First-principles data

trigonal BaThZn$_{2}$Si$_{2}$ in P$\bar{3}$m1, trigonal was studied in r2SCAN, where its average vacancy-set energy equals 1.87 eV. Within r2SCAN, tetragonal NbAu$_{3}$ in I4/mmm, tetragonal is found to have an average vacancy-set energy of 0.93 eV. orthorhombic Ca$_{3}$Mg$_{4}$Si$_{4}$ in Immm, orthorhombic was studied in r2SCAN, where its average vacancy-set energy equals 1.05 eV. monoclinic Sc$_{3}$NiSi$_{3}$ in C2/m, monoclinic was studied in r2SCAN, where its average vacancy-set energy equals 2.01 eV. Within r2SCAN, monoclinic Ti$_{2}$GeSi$_{3}$ in C2, monoclinic is found to have an average vacancy-set energy of 2.23 eV. orthorhombic NaSrAg in Cmcm, orthorhombic was studied in r2SCAN, where its average vacancy-set energy equals 0.84 eV. Within r2SCAN, rhombohedral TbY$_{3}$Al$_{8}$ in R3m, rhombohedral is found to have an average vacancy-set energy of 1.76 eV. Within r2SCAN, TiFeCoSi in R-3m is found to have an average vacancy-set energy of 0.94 eV. tetragonal Cs$_{2}$Ba$_{4}$CuZn$_{4}$Ge$_{5}$Si$_{24}$ in I$\bar{4}$, tetragonal was studied in r2SCAN, where its average vacancy-set energy equals 1.96 eV. Within r2SCAN, monoclinic Ti$_{2}$Ni$_{7}$ in C2/m, monoclinic is found to have an average vacancy-set energy of 1.62 eV. Within r2SCAN, orthorhombic Zr$_{5}$Al$_{13}$Ge$_{2}$ in Immm, orthorhombic is found to have an average vacancy-set energy of 1.94 eV. Y2MgCu2 in P4/mbm was studied in r2SCAN, where its average vacancy-set energy equals 1.37 eV. Within LDA, orthorhombic SrCa$_{2}$CuZn$_{2}$Si$_{3}$ in Cmcm, orthorhombic is found to have an average vacancy-set energy of 2.05 eV. alpha-ThSi2-type LaSi$_{2}$ was studied in r2SCAN, where its average vacancy-set energy equals 0.81 eV. Within r2SCAN, tetragonal LiY$_{4}$Si$_{3}$ in I4/mcm, tetragonal is found to have an average vacancy-set energy of 1.90 eV. Within r2SCAN, orthorhombic V$_{5}$MnBeSi in Pmm2, orthorhombic is found to have an average vacancy-set energy of 2.07 eV.